DFT results

wurtzite AlN (space group P63mc), Ru on Al's site, charge 0, spin 1/2, about C1 symmetry, nucleus: N with 3 Al at 1.84 to 1.88 Å and 1 Ru at 2.02 Å, 2.02 Å from the atom with the most spin, the higher in isotropic coupling's size of 2 such
functional: r2SCAN on HSE06 geometries
remark: in a test radical the isotropic part was over 25% off the all-electron value
a$_{iso}$(¹⁴N): 11.0 MHz
axial part b of the ¹⁴N hyperfine interaction (A∥ = a$_{iso}$ + 2b): 5.06 MHz

B1 magnesia, Rh replacing Mg, net spin moment: 1 μB for charge 0, 2 μB for charge -1
functional: r2SCAN + one-dimensional multiphonon theory with HSE06 coupling
remark: depends on where the coupling is taken; such values missed their lab check badly, and real capture can be far faster
σ$_{n}$(T = 300 K) for direct multiphonon capture of an electron at a defect of charge 0: 6e-19 cm²

Si$_{0.5}$Ge$_{0.5}$(100)-(2×1) with one Cl per dimer atom, etch step Cl(g) → Cl (on its neighbour Si), with none of the surface's bonds parted (the first reaction of Cl• near the Ge-Si back bond of (*Si)2(*SiCl)GeCl), near the site: one Si atom starts bonded to Si at 2.35, Ge at 2.38, Ge at 2.40, Ge at 2.40 Å, 1.22 nm² cell
functional: HSE06-D3(BJ)//r2SCAN+rVV10
remark: this method missed its lab check on barriers; another bond may react more easily; its electronic state is in doubt; one random arrangement of the alloy; semilocal DFT tends to lower or remove radicals' barriers; the etchant has already bound at the start; the saddle may be that of another motion; without the halogen atom's spin-orbit coupling
transition-state energy relative to the separated reactants: -1.31 eV

a-In–Ga–Zn–O with cation ratio In:Ga:Zn = 2:1:3, O atom (bonded to 1 In, 1 Ga and 1 Zn; 2.89 Å from the defect) at an O vacancy holding one H (charge -1; as H on metal; the missing O was bonded to 2 In, 1 Ga and 1 Zn; nearest metals In at 1.8 Å, In at 2.2 Å, Ga at 2.4 Å, Zn at 2.8 Å and Zn at 3.4 Å)
functional: LAK on r2SCAN geometries
remark: such values missed their lab check; a learned potential made the glass; it may ionize in a larger cell; metals trap two of the electrons, and in HSE06 such forms are almost never as stable as charge +1; includes a lasting rearrangement of the glass
NQCC C_Q for ¹⁷O: -2.15 MHz

clean diamond(001)-2×1 slab, neutral P atom on C's site, periodic surface cell, 1.01 nm²
functional: rev-vdW-DF2//r2SCAN+rVV10
remark: r2SCAN+rVV10 missed its lab check; a carrier lies partly on the slab's underside; includes a rearrangement of the surface; its electronic state is in doubt; the reference's carrier lies at the surface, so it depends on that one's depth
E$_{seg}$, 9th → 1st (outermost) layer (negative if favorable): -5.72 eV
energy of the atom in the third layer under a dimer row relative to the ninth layer: -1.47 eV

one cesium atom on an unsupported 1T-PtS$_{2}$ monolayer with two sulfur vacancies, one on each side, at the closest possible distance
functional: rev-vdW-DF2 on r2SCAN+rVV10 geometries
remark: not checked against measurements; the empty opening is metastable
barrier to cross the sheet from its landing position: 4.87 eV

rhenium (Re) (space group No. 194), free-standing (10-11) nanofilm (thickness 1.05 nm), 10-atomic-layer slab, Re termination on both sides, each cut 0.35 Å above the adjacent layer, 300 K, current ∥ [11-2-3]
functional: RPBE on rescaled r2SCAN geometries
remark: not checked against measurements
conductance per unit width in the ballistic limit (Fermi energy shifted by -0.2 eV): 11.5 G₀/nm
conductance per unit width in the ballistic limit (Fermi energy shifted by -0.1 eV): 10.3 G₀/nm
conductance per unit width in the ballistic limit (Fermi energy shifted by +0.1 eV): 9.06 G₀/nm
conductance per unit width in the ballistic limit (Fermi energy shifted by +0.2 eV): 11.1 G₀/nm

otherwise clean GaN(10-10), strained by −1.5% in its plane, reaction CH3* + H* → CH4(g) (recombinative desorption) at two bonded surface atoms (Ga-CH3 and N-H), 1.28 nm² cell
functional: rev-vdW-DF2//r2SCAN+rVV10
remark: not checked against measurements
ΔE$_{rxn}$ (separated products): 1.53 eV
reaction energy ΔE before by-product desorption, products adsorbed: 1.34 eV
energy of desorption of the gaseous product: 0.20 eV